Computed values

compound; symmetry; case; theory; remark; result; experiment
ordered Ta0.5Nb0.5As; P3m1; -; DFT (PBEsol); -; mean atomic volume 18.1 Å³/atom; -
Zr2WSi2; P4/mbm; +2.4% biaxial strain in the (001) plane; MACE-MPA-0 (machine-learned potential); -; "strain-induced change in total energy 17.86 meV per atom; mean in-plane stress σ∥ (positive = tensile) 6.878 GPa"; -
Cu2CaGeS2Se2; C2; -; HSE12; -; calculated lowest direct band-gap energy E_dir 2.640 eV; -
SrCaFeN2; C2/m; -; PET-OMat-S (machine-learned potential); not the ground state; bulk modulus K 46 GPa; -
Y3Si2C2; I4/mmm; -; SevenNet-l3i5 (machine-learned potential); -; "Voigt–Reuss–Hill shear modulus 48.94 GPa; E_Hill 126.6 GPa; C11 159.8 GPa; C12 75.27 GPa; C13 63.75 GPa; C33 196.0 GPa"; -
BaLaNiSbO6; Cm; -; mBJ; -; maximum local spin moment 1.802 μ_B; -
MnNi2Ga; P4/mmm; -; DFT (PBEsol); not the ground state; "density 8.582 g/cm3; avg. NN distance rNN 2.523 Å; lattice parameter a 3.688 Å; lattice constant c 3.443 Å; mean bond length between the Ni site and its 12 nearest neighbours 2.551 Å"; MnNi2Ga (L21, Fm-3m): density 8.09 g/cm³ (powder, X-ray density from cell 5.835 A, X-ray diffraction)
ZrIr7; Fm-3m; -; OFR2; -; electronic density of states near the Fermi level (within about 0.2 eV) 0.734 states/eV per atom; -
RhCuSn3; I4mm; on the lattice of RhCuAl3; DFT (r2SCAN); -; calculated Eg 0.00 eV; -
Ta2Ir5RuAl4; I4/mmm; -; DFT (r2SCAN); -; enthalpy of formation -0.91 eV per atom; -
ordered Ba0.5Sr0.5BiO3; Cm; -; LAK; doubtful: it includes the strain energy of another functional's geometry; enthalpy of formation -2.01 eV per atom; -
CeRuBiO; P4/nmm; -; DFT (r2SCAN); doubtful: the cell isn't fully relaxed; mean atomic volume 20.2 Å³/atom; -